First-principles data

bare Ru(0001), Co(CO)3(NO) adsorbed on a full inhibitor layer of (dimethylamino)trimethylsilane (bound by SiMe3(NMe2) → SiC5H14N* + ½ H2; 1.9 per nm²), less one molecule per cell,, 1.57 nm² cell by r2SCAN+rVV10 (remark: not checked against measurements) → non-dissociative adsorption energy (negative if bound) -3.84 eV
amorphous SiO2 with 4.1×10¹⁴ OH/cm², HfCl4 adsorbed on a full inhibitor layer of phenylphosphonic acid (bound by PhPO3H2 + OH* → PC6H6O3* + H2O; 3.4 per nm²), less one molecule per cell,, lateral cell area: 1.45 nm² by ωB97M-V//r2SCAN+rVV10 (remark: not checked against measurements; one patch of a glass that a learned potential made; the slab has a lower form) → non-dissociative adsorption energy (negative if bound) -2.00 eV
Cu(100) + ½ ML Cl (4-fold hollow, c(2×2)), MoO2Cl2 adsorbed, lateral cell area: 1.01 nm² by RPBE//r2SCAN+rVV10 (remark: not checked against measurements) → non-dissociative adsorption energy (negative if bound) 0.29 eV
pristine TiN(100), (dimethylamino)dimethyl(octyl)silane adsorbed, lateral cell area: 1.78 nm² by r2SCAN+rVV10 (remark: not checked against measurements; crowded by its periodic images) → non-dissociative adsorption energy (negative if bound) -1.89 eV
clean W(110), H2O adsorbed on a full inhibitor layer of butyl(dimethylamino)dimethylsilane (bound by SiMe2(nBu)(NMe2) → SiC8H20N* + ½ H2; 2.0 per nm²), lateral cell area: 1.48 nm² by rev-vdW-DF2//r2SCAN+rVV10 (remark: r2SCAN+rVV10 missed its lab check on layers' densities and losses) → non-dissociative adsorption energy (negative if bound) -0.14 eV
bare amorphous HfO2, tricarbonyl(2,3-dimethylbutadiene)ruthenium adsorbed, 1.19 nm² cell by optB88-vdW//r2SCAN+rVV10 (remark: not checked against measurements; one patch of a glass that a learned potential made) → non-dissociative adsorption energy (negative if bound) -1.30 eV
amorphous MoO3 with 4.1 OH/nm² (model of the native oxide on Mo), HfCl4 adsorbed on a full inhibitor layer of ethanol (bound by EtOH + OH* → C2H5O* + H2O; 3.4 per nm²), less one molecule per cell,, lateral cell area: 1.46 nm² by HSE06-D3(BJ)//r2SCAN+rVV10 (remark: not checked against measurements; one patch of a glass that a learned potential made) → non-dissociative adsorption energy (negative if bound) -1.40 eV
distorted bare cubic TaN(100) surface, MoO2Cl2 adsorbed on a full inhibitor layer of aniline (bound by aniline → C6H6N* + ½ H2; 3.9 per nm²), less one molecule per cell,, lateral cell area: 1.54 nm² by rev-vdW-DF2//r2SCAN+rVV10 (remark: not checked against measurements; its electronic state is in doubt; the ideal slab's distortion is peculiar to this cell) → non-dissociative adsorption energy (negative if bound) -5.14 eV